First-principles data

1. clean Si(001)-(2×1) surface, band of the bend of SiH bonded to B, C and two Si (the lower in wavenumber of 2 such; one mode per cell) at the reacting site after the step BH3(g) → BH2* + H* (at the two atoms of one dimer (bare Si and bare C)), in-plane cell area of 2.4 nm²: rev-vdW-DF2 (remark: the product may have lower forms) harmonic vibrational wavenumber ν̃ 609 cm-1
2. 4H-SiC, complex of Sc substituting for Si and As substituting for Si (Sc_Si–As_Si), 4H polytype, charge +1, spin 1/2, on the hexagonal site of Si and the quasi-cubic site of Si, about Cs symmetry, nucleus: C with 4 Si at 1.90 to 1.94 Å and 1 Sc at 2.89 Å, 3.18 Å from the atom with the most spin: hybrid DFT (HSE06) smallest-magnitude principal component of the carbon-13 HFC tensor 1.13 MHz, A(¹³C) principal value (second largest in magnitude) 1.53 MHz, largest-magnitude principal value of the ¹³C hyperfine tensor 10.9 MHz, core contribution to A_iso(¹³C) -3.37 MHz
3. BaF2 (Fm-3m), fluorite-type structure, in shear on (001) along [100], other stresses relaxed: DFT (r2SCAN) true shear stress at a shear strain of 21% 5.39 GPa, true shear stress at a shear strain of 24.5% 6.18 GPa, true shear stress at a shear strain of 28% 6.86 GPa
4. cassiterite (SnO2), Cr substituting for Sn (Cr_Sn), charge +2, spin 1, about C2v symmetry, nucleus: Sn with 6 O at 2.05 to 2.16 Å, 3.73 Å from the atom with the most spin, mean of 4 alike: DD-PBE0 on HSE06 geometries local spin population from Voronoi analysis 0.002 electrons
5. HO2⁻-mediated Si–H bond oxidation of the Si model cluster Si(SiH3)3–H in water, 6 additional explicit waters, etchant concentration 1 mol L⁻¹, via a stepwise oxidation mechanism, not the lowest route located: ωB97M-V/SMD//B3LYP-D4 (remark: this method missed its lab check; probably too high, as this functional overestimates saddles with a long O-O bond) maximum Gibbs energy rise from the reactants or any minimum to a later transition state at 25 °C 102.6 kJ mol⁻¹
6. Sc occupying one Hf site in a monoclinic HfO2(010) stack with Mo(110) top and bottom electrodes and extra O at an areal density of 5.6 nm⁻², monoclinic HfO2 region, 3.2 Å away from the last atomic plane of the electrode at interface 1, bonded to 7×O, 9.4×10¹³ cm⁻²: hybrid DFT (HSE06) (remark: one site in one model; another form of the defect shifts it differently; only its sign was checked against measurements) electron Schottky barrier shift (positive if the effective work function rises) 0.23 eV
7. transition state of the gas-phase protolysis Rh(EtCp)(CO)2 + PH3 → Rh(PH2)(CO)2 + EtCpH, singlet path; EtCpH: 1-ethylcyclopentadiene: ωB97X-D3(BJ) H···C separation in the nascent bond 1.38 Å, Mayer bond order of the forming H-C bond 0.44
8. reconstructed fluorinated β-Ga2O3(010) with terminal and bridging F, after replacing 0.7 O per nm² by 2 F each, reaction O(surface) + F2(g) → 2 F(surface) + 1/2 O2(g), surface area of 1.37 nm² per cell: HSE06//r²SCAN+rVV10 (remark: not checked against measurements; a rebuilt layer, which a real surface needn't reach) mean differential reaction energy over the range from zero to this coverage -3.92 eV
9. CO adsorbed on GaN(10-10), with one NH2 on each top Ga and one H on each top N, coverage 1.01 per nm², reacted: CH2NO (with NH2 from the surface, on Ga): rev-vdW-DF2//r²SCAN+rVV10 (remark: not checked against measurements; other products may be lower) E_ads for reactive adsorption from the gas phase (negative if exothermic) -0.56 eV
10. wurtzite GaN with Zn on 16.7% of the cation sites and Hf on 16.7% of the cation sites, (0001) film at +2% biaxial strain, one quasi-random Ga32Zn8Hf8N48 cell, lowest unconstrained path found for polarization reversal in 48 formula units: r²SCAN+rVV10 (remark: not checked against measurements) energy barrier for polarization reversal 80.3 meV per formula unit
11. bare Pt(111), surface Pt atom (bonded to H and 9 Pt; 0.1 Å above the adsorbate-free surface's top heavy atom) beside the adsorbed product of the step NH2* → NH* + H* (earlier: NH2 is adsorbed alone), coverage 0.94 per nm²: PBEsol ΔSCF on r²SCAN+rVV10 geometries (remark: the program warned about the relaxation's electronic state; the product may have lower forms) Pt 4f7/2 binding energy (referenced to the Fermi level, calibrated to one measured line) 71.48 eV, Pt 4f7/2 binding energy shift relative to the substrate peak 0.42 eV
12. anatase TiO2 supercell of 16 formula units containing 4 P substituted for Ti and 1 Ti vacancy, stress-free P1 structure, lowest-energy arrangement identified, parent anatase axes, a ≤ b: PBEsol on r²SCAN+rVV10 geometries (remark: not checked against measurements) mean Born effective charge Z*aa of O -2.61 e, mean O BEC along b -2.29 e, ⟨Z*cc⟩ of O -2.18 e
13. Rh-Al compound RhAl (Pm-3m, No. 221), vacancy-mediated migration of Ir, starting from Ir_Al + V_Al, lowest-energy pair with Ir moved to the Rh site: DFT (r2SCAN) (remark: this method missed its lab check; an upper bound) diffusion activation energy at constant vacancy concentration 2.07 eV
14. a Si vacancy near the interface of Si3N4 on Si(001), 3.8 Å into the Si from interface 1, at a site bonded to 4 Si: hybrid DFT (HSE06) (remark: one site in one model; the defect moves or rebonds away from this site; includes a wider rearrangement of the stack; its rebonding leaves an atom further out short of a bond; not converged with the cell's size; this method missed its lab check) defect level (-1/-2) above EV of silicon 0.98 eV, (-1/-2) charge transition level below the CBM of Si 0.15 eV, (-1/-2) charge transition level above the VBM of amorphous Si3N4 2.51 eV, Ec − E(-1/-2), amorphous Si3N4 1.93 eV
15. fluorinated α-phase Al2O3(0001) with 15.3 F per square nanometre, reaction Al* + 3 F* + 3 CH3SH(g) → Al vacancy + Al(SCH3)3(g) + 3 HF(g) at a top Al atom (originally bonded to 3 O and 3 F), surface area of 1.37 nm² per cell: HSE06-D3(BJ)//r²SCAN+rVV10 (remark: r2SCAN+rVV10 missed its lab check on which materials etch) overall reaction energy per removed atom 6.55 eV
16. amorphous Ga-Zn mixed oxide with a molar Ga-to-Zn ratio of 1:2, O atom (bonded to 3 Zn; 2.89 Å from the defect) at interstitial H (charge -1; as H on metal; nearest metals Zn at 1.6 Å, Zn at 1.7 Å, Zn at 2.9 Å, Zn at 3.1 Å and Ga at 3.2 Å): DFT (r2SCAN) (remark: such values missed their lab check; a learned potential made the glass; usually not the lowest form at this charge) ¹⁷O C_Q 4.66 MHz, quadrupole asymmetry parameter η 0.78
17. amorphous In-Ga-Zn-O (In:Ga:Zn = 1:2:1), In atom (bonded to 6 O; 2.64 Å from the defect) at an O vacancy holding two H (charge +2; as one H on metal and a hydroxyl; the missing O was bonded to 1 In, 1 Ga and 1 Zn; nearest metals Zn at 1.9 Å, Ga at 2.1 Å, In at 2.9 Å, Ga at 3.3 Å and Ga at 3.3 Å): LAK on r²SCAN geometries (remark: such values missed their lab check, which had only other elements; a learned potential made the glass) C_Q (e²qQ/h) of ¹¹⁵In 205 MHz
18. AlF3 adsorbed on the ZrAl3(110) surface, D0₂₃ structure, Al-terminated: r²SCAN+rVV10//rev-vdW-DF2 (remark: the same calculation in rev-vdW-DF2 missed its lab check on binding energies) harmonic Gibbs free energy of adsorption at 10 Pa and 200 °C -1.29 eV, harmonic Gibbs free energy of adsorption at 10 Pa and 300 °C -1.04 eV, harmonic Gibbs free energy of adsorption at 10 Pa and 400 °C -0.79 eV
19. O vacancy with added N near the interface of monoclinic HfO2(001) on amorphous SiO2, distance to interface 2 = 0.8 Å, in m-HfO2: hybrid DFT (HSE06) (remark: one site in one model; a metastable level; this method missed its lab check) (+1/0) charge transition level above the VBM of monoclinic HfO2 2.65 eV, (0/-1) charge transition level above the VBM of monoclinic HfO2 2.48 eV
20. amorphous In-Zn mixed oxide with a molar In-to-Zn ratio of 5:1, In atom (bonded to 6 O at 2.06 to 2.33 Å), sample 6, generated by quenching, no defect introduced: HSE06 on r²SCAN geometries (remark: such values missed their lab check, which had only other elements; a learned potential made the glass) C_Q (e²qQ/h) of ¹¹⁵In 291 MHz
21. SiHCl3 adsorbed on Si-terminated tetragonal MoSi2(112) precovered with 5.6 I per nm², 1.24 nm² cell: rev-vdW-DF2 (remark: the surface itself rearranges; the search may have missed a lower arrangement of the layer) q_Bader(ads) -0.02 e, change in work function due to adsorption -0.33 eV, highest harmonic wavenumber of the adsorbate 2233 cm-1
22. gaseous NbF5(SMe2)⁻, doublet, anion of: (dimethyl sulfide)pentafluoroniobium: ωB97X-D3(BJ) max. Hirshfeld spin on any one F atom 0.06, Hirshfeld spin population on the dimethyl sulfide ligand 0.03
23. the first intermediate in the aqueous cleavage of the Si-O bond of Si(OH)2F-OSi(OH)3 (a cluster model of SiO2) by acid hydrolysis with H3O⁺, 6 further explicit waters, etchant at 1 mol/L, associative path; at this point: adduct: ωB97M-V/SMD//B3LYP-D4 Wiberg bond index of the Si–O bond to the leaving group 0.56, IAO net charge q(Si) of the central atom 1.93 e, leaving-oxygen IAO charge -1.04 e
24. Mn substituting for Ni at the coincidence interface of NiAl(110) with two sheets of graphene, one solute atom per 1.04 nm², matched at 9:20 surface cells, rotated by 30°, graphene strained by 0.8% and -1.2%: RPBE+D4 (remark: the same calculation in r2SCAN missed its lab check; an idealized interface, with no sites tried inside the graphene) Rice-Wang strengthening energy per solute atom (positive = strengthening, negative = embrittling), solute remaining on the NiAl surface 0.03 eV